Calculated properties

## BaPd5As2 (Immm, no. 71)
r2SCAN results
partial DOS of Ba 5d states at E_F per eV and Ba atom: 0.43
partial DOS of Pd 4d states at E_F per eV and Pd atom: 0.55
partial DOS of As 4s states at E_F per eV and As atom: 0.029
partial DOS of As 4p states at E_F per eV and As atom: 0.79

## Zr2Ta3Si4 (P21/c)
r2SCAN results
partial DOS of Zr 4d states at E_F per eV and Zr atom: 0.41
partial DOS of Ta 5d states at E_F per eV and Ta atom: 0.45
partial DOS of Si 3p states at E_F per eV and Si atom: 0.075